Computed values

| formula | space group | method | maximum TSM electromechanical coupling k² [%] | maximum clamped-film piezoelectric constant e31,f [C/m²] | maximum piezoelectric energy-harvesting figure of merit (FOM) [GPa] |
|---|---|---|---|---|---|
| La1 Sb1 Sr1 Te1 | R3m, #160 | r2SCAN+rVV10 and r2SCAN | 0.2 | 0.11 | 0.08 |
| hafnium niobium oxide HfNbO4 | I41md, #109 | PBEsol+U | 0.1 | 0.13 | 0.1 |
| barium tin oxide BaSn3O4 | P-62c, #190 | r2SCAN | 2.3 | 0.26 | 0.6 |
| barium niobium oxide Ba6Nb2O11 | P1, #1 | r2SCAN | 0.4 | 0.18 | 0.17 |